SnCl₂F₂ (tin dichloride difluoride) (Cmce, no. 64); r2SCAN+rVV10; volume: 22 Å³/atom
MoSi₂P₂Te₂ (P6̄m2, no. 187); r2SCAN+rVV10; calculated Kane energy of the transition across the least direct gap: 0.13 eV
ZnAl₂P₄ (Pna2₁, no. 33); r2SCAN; formation energy: -0.5 eV/atom
Nb₅Te₄ (I4/m, no. 87); r2SCAN, for the best-conducting or the mean polarisation (remark: above a zero of ε1 at 1.55 eV that is too damped to count); energy of the lowest plasmon for the best-conducting or the mean polarisation: 19.86 eV